{"compound": "cyclo[C(CHCH)CHCHCHCH]* + O* → cyclo[C(CHC)CHCHCHCH]* + OH* on Ru(0001)", "method": "r2SCAN+rVV10//rev-vdW-DF2", "remark": "the same calculation in rev-vdW-DF2 missed its lab check", "activation barrier from the separately adsorbed reactants [eV]": 1.57}
{"compound": "CH3CO* + O* -> CH2CO* + OH* on Mo (110)", "method": "rev-vdW-DF2", "remark": "this method missed its lab check", "activation barrier from the separately adsorbed reactants [eV]": 1.39}
{"compound": "reaction AlH2* + CuCl* → AlH2Cl* + Cu* on Cu(111)", "method": "r2SCAN+rVV10//rev-vdW-DF2", "remark": "the same calculation in rev-vdW-DF2 missed its lab check; the saddle is only one stage's, and another may be higher; a lower minimum lies just before the saddle; DFT didn't follow the whole path; the top lies below the separated reactants or products", "activation barrier from the separately adsorbed reactants [eV]": -0.07}
{"compound": "the reaction Al(CH3)2* + TaBr5* → Al(CH3)2Br* + TaBr4* on Al-terminated Al3Ta(110)", "method": "rev-vdW-DF2", "remark": "this method missed its lab check; a lower minimum lies just before the saddle; the top lies below the separated reactants or products", "activation barrier from the separately adsorbed reactants [eV]": -0.14}
{"compound": "reaction Rh(MeCp)* + O* → Rh(cyclo[C(CH2)CHCHCHCH])* + OH* on Rh(111)", "method": "RPBE//rev-vdW-DF2", "remark": "the barrier may be too low, as DFT didn't follow the whole path", "activation barrier from the separately adsorbed reactants [eV]": 1.18}
{"compound": "the reaction Zn(C2H5)* + IrCl3* → Zn(C2H5)Cl* + IrCl2* on Ir(111)", "method": "r2SCAN+rVV10//rev-vdW-DF2", "remark": "the same calculation in rev-vdW-DF2 missed its lab check", "activation barrier from the separately adsorbed reactants [eV]": 0.72}
{"compound": "reaction TiBr4* + SiCl3* → TiBr3* + SiBrCl3* on Si-terminated C49-TiSi2(021) (axes a < c < b)", "method": "optB88-vdW//rev-vdW-DF2", "remark": "the same calculation in rev-vdW-DF2 missed its lab check; the path may rise further; only an estimate, as no saddle converged; further bonds break past the saddle; the top lies below the separated reactants or products", "activation barrier from the separately adsorbed reactants [eV]": -0.06}